Computed values

We ran DFT-r2SCAN on Ag1 Er1 Sn1 [P6_3mc, no. 186] and found that its wavelength (dip in reflectance) is 400 nm and its reflectance (dip in reflectance) is 44 %.
We ran DFT-r2SCAN on C1 Nb2 Si1 [P6_3/mmc, no. 194] and found that its calculated band gap is 0.00 eV.
We ran r2SCAN+rVV10 on C44H26 [P-1] and found that its elastic constant (C44) is 10.4 GPa, its elastic constant (C55) is 5.2 GPa, its elastic constant (C66) is 3.5 GPa, its elastic constant (C14) is -1.5 GPa, its elastic constant (C15) is -0.5 GPa and its elastic constant (C16) is 0.9 GPa.
When Ge4 Ti6 Y1 [R-3m, no. 166] is calculated with DFT-r2SCAN (remark: metallic, and in good metals electrons carry most of the heat), the bulk over shear modulus is 1.75, the longitudinal sound speed is 5.94 km/s, the transverse sound speed is 3.38 km/s, the mean sound speed is 3.76 km/s, the Debye temperature is 431 K and the minimum lattice thermal conductivity is 1.1 W/(m K).